First-principles data

Al₃CrS₆ (aluminum chromium sulfide) (R3) was studied in HSE06, where its calculated energy band gap equals 2.92 eV.
LaAlN₂ (lanthanum aluminum nitride) (Pbca) was studied in HSE06, where its calculated energy band gap equals 3.06 eV.
K₅(O₂)Br₃ (C2/m) was studied in HSE06, where its calculated energy band gap equals 3.10 eV.
Within HSE06, ThTiO₄ (thorium titanium oxide) (I4₁/a) is found to have a calculated energy band gap of 5.46 eV.